Calculated properties

In3 supported on trimethylsilylated α-cristobalite SiO2(101) with OSiMe3 and OH surface densities of 2.4 and 2.4 nm⁻², respectively, unreacted with the surface; DFT-PBEsol (remark: the same calculation in r2SCAN+rVV10 missed its lab check; may include a change of the surface itself; an atom lies within the surface; the flat form isn't level); energy of the heaped or upright form less the flat-lying form: -0.07 eV
amino-functionalized (001) facet of monoclinic-phase HfO2, carrying 3.8 NH2 bridges and 3.8 OH bridges per nm², surface O atom (bonded to Hf, and to Mo of the adsorbate; 0.7 Å above the adsorbate-free surface's top heavy atom) beside reacted MoF6 (split into F5Mo (on O) and F (on Hf)), surface concentration Γ = 0.95 nm⁻²; r2SCAN ΔSCF on r2SCAN+rVV10 geometries (remark: its lab check passed, but had no case like this; the surface is metastable, as it has a lower form; other products may be lower); initial-state part of the O 1s shift (relative to the substrate's own line): 1.19 eV
bare β-Si3N4(0001), band of the antisymmetric C-H stretch of CH3 bonded to N (the 2nd highest in wavenumber of 3 such; one mode per cell) at the reacting site after the step SiMe3(NMe2) → SiMe3* + NMe2*, 1.5 nm² cell; r2SCAN+rVV10 (remark: the product may have lower forms); mean length of the stretching bonds: 1.092 Å; Cartesian force constant between the bond's two atoms (along the bond): 29.6 eV/Å²
the reaction SiCl3F* → SiCl3* + F* on Si-terminated ZrSi2(021) (axes c < a < b); optB88-vdW//rev-vdW-DF2 (remark: the same calculation in rev-vdW-DF2 missed its lab check; a lower path, on which other bonds change too, may exist; DFT didn't follow the whole path); activation barrier from the adsorbed reactant: 0.69 eV; energy of the transition state relative to the gas-phase reactant: 0.23 eV
GaN, defect pair of B substituting for Ga and a Ga interstitial, charge 0, spin 1/2, about Cs symmetry, nucleus: N with 1 B at 1.32 Å and 2 Ga at 1.88 Å, with the most spin; DFT-HSE06; principal ¹⁴N hyperfine value (smallest in size): -2.19 MHz; principal ¹⁴N hyperfine value (middle in size): -2.45 MHz; principal ¹⁴N hyperfine value (largest in size): 50.2 MHz; core-polarization part of the isotropic ¹⁴N hyperfine coupling: -17.6 MHz
OH-terminated amorphous InGaZnO4 (6.9 OH nm⁻²), band of the C-C stretch of CH3 bonded to C (mixed with the rock of CH3 bonded to C; antisymmetric N-C stretch of CH2 bonded to C and N; the higher in wavenumber of 2 such; one mode per cell) at the reacting site before the step O-H* + O-SiH2(NEt2)* → (O)2SiH2* + HNEt2 (earlier: SiH2(NEt2)2 binds at O-H and loses NEt2 as HNEt2), cell covering 1.2 square nanometres; DFT-PBEsol (remark: not checked against measurements; one small patch, and a learned potential made the glass); infrared intensity (per cell, field normal to the surface): 0.1 km/mol
Cl diffusion along the Σ11 (113)[1-10] symmetric tilt grain boundary in fcc Ag; DFT-r2SCAN (remark: this method missed its lab check); migration barrier of the pair of substitutional Cl and a vacancy on Ag sites (along [1-10]): 0.62 eV; migration barrier of the pair of substitutional Cl and a vacancy on Ag sites (along [33-2]): 0.90 eV; migration barrier of the Cl interstitial or interstitialcy (along [1-10]): 0.35 eV; migration barrier of the Cl interstitial or interstitialcy (along [33-2]): 0.54 eV
amorphous In-Ga-Zn oxide (In:Ga:Zn = 3:1:1), In atom (bonded to 5 O; 3.95 Å from the defect) at an O vacancy (charge +2; the missing O was bonded to 4 In; nearest metals In at 2.2 Å, In at 2.4 Å, In at 2.5 Å, In at 2.8 Å and Zn at 3.3 Å); LAK on r2SCAN geometries (remark: such values missed their lab check, which had only other elements; a learned potential made the glass; includes a lasting rearrangement of the glass); quadrupole coupling C_Q of ¹¹⁵In: -330 MHz
slab model of the monoclinic ZrO2 (-101) surface (P21/c, free-standing, 8 cation layers), double-sided H2O adsorption, 4 per side per 35 Å² cell; r2SCAN+rVV10 (remark: not checked against measurements); surface stress along the cell's 5.23 Å edge (positive if tensile): 0.62 N/m; surface stress perpendicular to the cell's 5.23 Å edge (positive if tensile): -0.02 N/m
the reaction HCOOH* → COOH* + H* on Ir(211) precovered with 12.8 F per nm², 1.09 nm² cell; optB88-vdW//rev-vdW-DF2 (remark: not checked against measurements); reaction energy (each species adsorbed separately): 0.09 eV
thermal ALD of TiN on N/Ti-terminated TiN(100) from Ti(N(CH3)2)2Cl2, then (CH3)2NNH2, doses: 10 Pa for 2 s then 100 Pa for 10 s, with 5 s purges; a mean-field microkinetic model on optB88-vdW//rev-vdW-DF2 (worse than guessing on published processes) (remark: this model missed its lab check; the model lacks some of a nitride's states, so a lack of growth may be false; growth from the precursor alone may be false; the model has no sink for the precursor's carbon, so any that stays limits growth; unlimited, CVD-like growth from an endless supply of gas, with solid C favoured); net N growth per cycle (400 °C): 0.16 atoms/nm²; net Ti growth per cycle (400 °C): 0.16 atoms/nm²
θ-Al2O3 (space group C2/m, no. 12), defect pair of Si substituting for Al and Si substituting for Al, charge -1, spin 1/2, on the Al site with 4 O at a mean 1.77 Å and the Al site with 6 O at a mean 1.93 Å, about Cs symmetry, nucleus: Si with 3 O at 1.67 to 1.70 Å and 1 Si at 2.23 Å, part of the defect and with the most spin; r2SCAN on HSE06 geometries (remark: this charge is never the stable one; the isotropic part lacks core polarization); isotropic ²⁹Si hyperfine coupling a: -86.9 MHz; axial ²⁹Si hyperfine coupling b (A∥ = a + 2b): -18.3 MHz
aqueous-phase scission of the silicon–oxygen bond in SiH2(GeH3)-OH (a molecular model for SiGe) by HF, extra explicit waters: 3, etchant: 1 M, mechanism: associative; B3LYP-D4/C-PCM (remark: this method missed its lab check); Gibbs energy rise at 25 °C (between the two points that set ωB97M-V's barrier): 63.8 kJ/mol
one hydrogen atom on suspended defect-free monolayer 1H-WS2, at the saddle point for passage through the sheet; HSE06-D3(BJ) on r2SCAN+rVV10 geometries (remark: bonds of the sheet break open); net spin moment: 1 μB; computed gap between the filled and empty levels at Γ (in a periodic sheet of 81 atoms): 1.02 eV
the sublimation 1/2 La2(C5H4Me)4(OiPr)2(s) → LaC15H21O(g), molecular crystal, space group P21/c, 2 formula units per primitive cell, hypothetical packing copied from the Y analogue; PBE0-D4//rev-vdW-DF2 (remark: the same calculation in rev-vdW-DF2 missed its lab check on differences between like compounds); static sublimation energy (no vibrations): 183.9 kJ/mol; sublimation enthalpy at 298 K (estimated as the static energy minus 2RT): 179.0 kJ/mol
anion-site Se-doped P21/c monoclinic Hf0.5Zr0.5O2 at 6.25% of anion sites, stress-free, Hf16Zr16O60Se4 SQS supercell, one configuration; DFT-r2SCAN (remark: not checked against measurements); energy relative to the polar Pca21 phase: -85.9 meV per formula unit
the reaction cyclo[CH(SiI)CHCHCHCH]* → cyclo[CH(Si)CHCHCHCH]* + I* on Mo/Si-terminated tetragonal MoSi2(110); harmonic transition-state theory on RPBE//rev-vdW-DF2 (remark: no saddle, as the path falls straight to the products); log10 of the forward rate constant in s⁻¹ (200 °C): 13.0; log10 of the forward rate constant in s⁻¹ (300 °C): 13.1; log10 of the forward rate constant in s⁻¹ (400 °C): 13.1; log10 of the backward rate constant in s⁻¹ (300 °C, per site at unit coverages): 10.1
TaN (space group P-62m, no. 189), Li in an interstitial position; PBEsol on r2SCAN geometries (remark: not checked against measurements; may not be converged with the cell's size); solution energy (against bulk Li): 4.70 eV
HfZrO4 (space group Pc), W on Hf's site next to a vacancy of O, polar orthorhombic phase, Hf and Zr in alternate (001) planes, charge +1, spin 1/2, on the O site with 2 Hf and 2 Zr at a mean 2.19 Å, about C1 symmetry; PBEsol on HSE06 geometries; net spin on all the Hf atoms: 0.02 electrons; net spin on all the O atoms: 0.23 electrons; net spin on all the W atoms: 0.70 electrons; net spin on all the Zr atoms: 0.05 electrons
bixbyite In2O3 (space group Ia-3), Zn on In's site, on the In site with 6 O neighbours at a mean 2.19 Å, net spin 2 μB at charge +1 and 1 μB at charge 0; HISS (remark: the same atoms are lower as another defect; the carrier changes its orbital on the way; the host also self-traps holes; such barriers missed their lab check, and real ones can be far lower); Marcus capture barrier (hole capture at charge 0): 0.01 eV
wurtzite AlN with Ca on 8.33% of the cation sites and Ti on 8.33% of the cation sites, (0001) film at 0% biaxial strain, one quasi-random Al40Ca4Ti4N48 cell, uniform polarization reversal through the layered hexagonal structure; DFT-PBEsol (remark: not checked against measurements); switching barrier: 322.0 meV per formula unit; energy of the reversed state relative to the start, with the dopants left in place: 13.8 meV per formula unit; spontaneous polarization (half the charge switched along c): 125.6 μC/cm²
bare ZnS(110) of the F4̄3m zinc-blende polymorph, etch step SOCl2(g) → Cl (on 1 Zn) + SOCl (on 1 S) (SOCl2 breaking its S-Cl bond), simulation cell with a 1.22 nm² cross-section parallel to the surface; transition-state theory on HSE06-D3(BJ)//r2SCAN+rVV10 (remark: not checked against measurements; the saddle may be that of another motion); log10 of the rate of crossing the barrier in s⁻¹ (from the gas at 1 Torr, per free site, 600 °C): 3.5; log10 of the rate constant of crossing the barrier in s⁻¹ (from the adsorbed state, 25 °C): 7.4; log10 of the rate constant of crossing the barrier in s⁻¹ (from the adsorbed state, 250 °C): 9.7; log10 of the rate constant of crossing the barrier in s⁻¹ (from the adsorbed state, 600 °C): 11.0
a-Ga-Zn-O (cation ratio Ga:Zn = 1:1), O atom (bonded to 3 Ga and 1 Zn; 2.87 Å from the defect) at interstitial H (charge +1; as a hydroxyl; nearest metals Zn at 2.2 Å, Zn at 2.5 Å, Ga at 2.7 Å, Zn at 2.7 Å and Ga at 2.8 Å); LAK on r2SCAN geometries (remark: such values missed their lab check; a learned potential made the glass; includes a lasting rearrangement of the glass); quadrupole coupling C_Q of ¹⁷O: 3.49 MHz
hydrogen interstitial (H_i) in a-In-Ga-Zn-O with In:Ga:Zn = 1:2:1, 171-atom supercell, sample 6; r2SCAN + transition-state theory (remark: a learned potential made the glass; the activation energy is too high, to judge by measurements); log10 of the defect's diffusivity in cm²/s (charge +1, at 100 °C): -13.8; log10 of the defect's diffusivity in cm²/s (charge +1, at 200 °C): -11.3; log10 of the defect's diffusivity in cm²/s (charge +1, at 300 °C): -9.7; log10 of the defect's diffusivity in cm²/s (charge +1, at 400 °C): -8.7
reaction Cu(hfac)(cod)* → Cu(cyclo[CH2CH2CHCHCH2CHCHCH])(hfac)* + H* on Al-terminated θ-CuAl2(001) precovered with 21.9 Cu per nm², 1.83 nm² cell, cod: 1,5-cyclooctadiene, hfac: hexafluoroacetylacetonate; rev-vdW-DF2 (remark: this method missed its lab check on clean surfaces' barriers; the barrier may be far too high, as the path may not begin at the reactant's lowest pose; counts from the reactant's rearranged layer; the top may be too high, as its layer is in a higher form than the reactant's; the layer is metastable); energy of the transition state relative to the gas-phase reactant: -1.03 eV
CH3 adsorbate on the CoAl(110) slab with mixed Al–Co termination and a pre-existing adlayer of 3.3 PF3 units per nm², 0.91 nm² of surface per periodic cell; rev-vdW-DF2; shortest bond from adsorbate C to surface Co: 2.17 Å; shortest bond from adsorbate C to surface Al: 2.18 Å; longest C-H bond length within the adsorbate: 1.12 Å
Na2Si2O5 glass, one H2 molecule, lowest-energy solute site in one amorphous cell, centred 2.38 Å from the nearest atom of the solute-free host, minimum solute–host separation r(H–O) = 2.15 Å; PBE0-D3(BJ) on r2SCAN+rVV10 geometries (remark: not checked against measurements; a learned potential made the glass); solution energy (from the free gas, negative if bound): -0.19 eV
a-In-Zn-O (cation ratio In:Zn = 1:5), Zn atom (bonded to 4 O; 3.56 Å from the defect) at interstitial H (charge +1; as a hydroxyl; nearest metals Zn at 2.4 Å, Zn at 2.5 Å, Zn at 2.5 Å, Zn at 2.6 Å and In at 2.7 Å); LAK on r2SCAN geometries (remark: such values missed their lab check; a learned potential made the glass); quadrupole coupling C_Q of ⁶⁷Zn: 13.9 MHz
amorphous In-Zn oxide (In:Zn = 1:2), O atom (neighbours Zn at 1.97 Å (which has 4 O), Zn at 1.97 Å (5 O), In at 2.16 Å (5 O), In at 2.21 Å (5 O); 3.61 Å from the defect) at an O vacancy (charge +2; the missing O was bonded to 2 In and 2 Zn; nearest metals Zn at 2.1 Å, Zn at 2.3 Å, In at 2.4 Å, In at 2.4 Å and Zn at 2.8 Å), 1 eV broadening, energy scale calibrated to ZnO's measured peak; r2SCAN with half a core hole (remark: such values missed their lab check; a learned potential made the glass; includes a lasting rearrangement of the glass); onset of the O K-edge absorption (where the cross-section reaches 0.25 Mb): 531.56 eV; centroid of the O K-edge absorption (over 528 to 548 eV): 538.57 eV; peak energy of the O K-edge absorption (1st of 2 peaks): 536.3 eV; peak energy of the O K-edge absorption (2nd of 2 peaks): 538.0 eV
C (space group Fd-3m, no. 227), Al–vacancy pair, charge -1, spin 1, about D3d symmetry, nucleus: Al with 6 C at 2.02 Å, part of the defect, 2.02 Å from the atom with the most spin; DD-PBE0 on HSE06 geometries (remark: the isotropic part lacks core polarization); isotropic ²⁷Al hyperfine coupling a: -72.4 MHz; axial ²⁷Al hyperfine coupling b (A∥ = a + 2b): 1.46 MHz
2-atom Pt cluster on Si(100)-(2×1):H with one H on each dimer atom, lowest-energy configuration found, surface reaction allowed; r2SCAN+rVV10 (remark: an atom lies within the surface; the lowest form lies wholly beneath the top layer; it reacts with the surface, and a lower structure may well be missing); shortest Pt-Pt distance within the cluster: 2.92 Å; adhesion energy against the free cluster frozen in this shape (positive if bound): 8.91 eV
CpNi(allyl)/Si2H6 thermal ALD of NiSi on Ni/Si-terminated NiSi(010), cell axes ordered b < a < c, doses: 10 Pa for 2 s then 100 Pa for 10 s, with 5 s purges; a mean-field microkinetic model on RPBE//rev-vdW-DF2 (worse than guessing on published processes) (remark: this model missed its lab check; growth from the precursor alone may be false; the precursor already loosens a ligand as it lands; the model has no sink for the precursor's carbon, so any that stays limits growth; saturation is unsure, as dense layers rebuild the surface; self-limited growth, off the film's composition, with solid SiC favoured; not yet steady); net Ni growth per cycle (100 °C): 0.27 atoms/nm²; net Si growth per cycle (100 °C): 0.53 atoms/nm²